Calculated properties

formula & case & theory & remark & O 1s CLS vs. V-bonded O in gas-phase VOCl₃ [eV] \\
\hline
α-cristobalite SiO2(101) with 4.9 single silanols per nm² & O atom (bonded to V; accepting an H bond from O) of intact adsorbed VOCl3, coverage 0.61 per nm² & PBEsol ΔSCF on r2SCAN+rVV10 geometries & not checked against measurements & -0.94 \\